Computed values

With DFT-PBEsol, we obtain for ordered Zr0.75Ti0.25O2 (Cm, no. 8) a V/N of 14 Å3/atom.